{"formula": "15R-silicon carbide", "case": "at 5 GPa", "xc": "DFT-PBEsol", "static dielectric constant": 10.5, "measured": "SiC (15R, R3m) at ambient pressure: static permittivity = 9.66 (in the basal plane, 300 K)"}
{"formula": "trigonal KRb₂Nb₃O₉", "sg": "P3m1, trigonal", "xc": "DFT-PBEsol", "static dielectric constant": 31.5}
{"formula": "MgZn2AsClI2", "sg": "Pm", "xc": "DFT-r2SCAN", "static dielectric constant": 8.2}
{"formula": "trigonal GaSiCN", "sg": "P3m1, trigonal", "case": "fixed AlSiCN cell", "xc": "DFT-PBEsol", "static dielectric constant": 10.1}